{"formula": "Ca₂MnO₃", "sg": "#59", "xc": "r2SCAN+U", "computed band gap [eV]": 3.2}